ZnBi2GeO6 [R3], on the lattice of ZnBi2SnO6 / HSEsol / calculated smallest direct gap 4.503 eV
ScLuO<sub>3</sub> [R32, no. 155] / DFT (PBEsol) / calculated smallest direct gap 4.293 eV
Mg<sub>3</sub>P<sub>2</sub> (magnesium phosphide) [Pn-3m, no. 224], with the lattice vectors of Mg<sub>3</sub>As<sub>2</sub> / HSE06@PBE / calculated smallest direct gap 1.796 eV [expt.: unstrained Mg3P2 (Ia-3): band gap 1.6 eV (approximate value)]
In<sub>2</sub>AlP<sub>2</sub>As [Imm2, no. 44], uniaxial strain ∥ [010]: -3% / HSE06@PBE / calculated smallest direct gap 1.716 eV
GeSSe [P3m1, no. 156] / r2SCAN+D3(BJ) / calculated smallest direct gap 1.092 eV
ordered W<sub>0.5</sub>Mo<sub>0.5</sub>S<sub>1.5</sub>Se<sub>0.5</sub> [P3m1, no. 156], +3% biaxial strain in (0001), no Poisson relaxation / DFT (PBE) / calculated smallest direct gap 1.271 eV
ordered AgTa<sub>0.5</sub>Nb<sub>0.5</sub>O<sub>3</sub> [R3, no. 146], -2% equibiaxial strain in (0001) / HSE06@PBE / calculated smallest direct gap 3.794 eV
ordered Sn<sub>0.5</sub>Ge<sub>0.5</sub>S<sub>0.25</sub>Se<sub>0.5</sub>Te<sub>0.25</sub> [Pm, no. 6], under 3 GPa / HSE06@PBE (remark: doubtful: the step to a band edge, which was taken from another method's bands, may not hold here) / calculated smallest direct gap 0.608 eV
WO<sub>3</sub> (tungsten trioxide) [Pm-3m, no. 221] / HSE06@PBE / calculated smallest direct gap 3.172 eV [expt.: WO3 (P21/c): smallest direct gap 3.5 eV (direct optical gap, photoelectrochemical)]
BaK<sub>2</sub>S<sub>2</sub> [P-3m1, no. 164] / DFT (PBEsol) / calculated smallest direct gap 2.808 eV
ordered Ba<sub>0.5</sub>Sr<sub>0.5</sub>ZrO<sub>3</sub> [P4/mmm, no. 123], +3.6% shear deformation between [100] and [001] / optB88-vdW / calculated smallest direct gap 3.175 eV
CaLa<sub>4</sub>HgSe<sub>8</sub> [I-4, no. 82] / HSE06 hybrid DFT / calculated smallest direct gap 1.178 eV